TiSi$_2$ deposited by thermal ALD (TiF$_4$ pulse, then SiH$_3$N(CH$_3$)$_2$ pulse) on Si/Ti-terminated C54-TiSi$_2$(131) (axes a < b < c), doses: 10 Pa for 2 s then 100 Pa for 10 s, with 5 s purges
functional: a mean-field microkinetic model on rev-vdW-DF2 (worse than guessing on published processes)
remark: this model missed its lab check; some by-products' volatility is assumed; saturation is unsure, as dense layers rebuild the surface; no growth of TiSi2, with solid C favoured; that may be false, as this functional puts deposition too far uphill
net Si growth per cycle (100 °C): 0.00 atoms/nm²
net Ti growth per cycle (100 °C): 0.00 atoms/nm²
net Si growth per cycle (200 °C): 0.00 atoms/nm²
net Ti growth per cycle (200 °C): 0.00 atoms/nm²
net Si growth per cycle (400 °C): 0.00 atoms/nm²
net Ti growth per cycle (400 °C): 0.00 atoms/nm²